Computed values

At the DD-PBE0 on HSE06 geometries level, a Cr atom occupying a Sn lattice site (CrSn) in cassiterite (SnO$_{2}$) (charge -1, spin 3/2, about D2h symmetry, nucleus: Sn with 6 O at 2.03 to 2.09 Å, 3.68 Å from the atom with the most spin, mean of 4 alike) (remark: the isotropic part lacks core polarization) shows an isotropic ¹¹⁹Sn hyperfine coupling constant A$_{iso}$ of -23.9 MHz and an anisotropic part (A∥ − a)/2 of the ¹¹⁹Sn hyperfine interaction of -0.94 MHz. At the DD-PBE0 on HSE06 geometries level, substitutional O complexed with substitutional Sn (OC–SnC) in C (Fd$\bar{3}$m) (charge -1, spin 1/2, about C1 symmetry, nucleus: Sn with 1 O at 1.84 Å and 7 C at 1.92 to 2.56 Å, part of the defect, 2.52 Å from the atom with the most spin) (remark: the isotropic part lacks core polarization) shows an isotropic ¹¹⁹Sn hyperfine coupling constant A$_{iso}$ of 183 MHz and an anisotropic part (A∥ − a)/2 of the ¹¹⁹Sn hyperfine interaction of -6.55 MHz.